{"formula": "Ba2O6SnTi", "sg": "No. 25", "case": "biaxial ε∥ = -2%, (001) plane", "xc": "PBE", "lowest Γ-point phonon frequency excluding acoustic modes (imaginary reported as negative) [cm⁻¹]": -130.5, "average high-frequency dielectric constant": 5.079, "polarization-averaged long-wavelength refractive index": 2.254}
{"formula": "GaN", "case": "under biaxial strain of +3% in the (11-20) plane, other dimensions fixed", "xc": "Stillinger-Weber (force field)", "lowest Γ-point phonon frequency excluding acoustic modes (imaginary reported as negative) [cm⁻¹]": 169.7}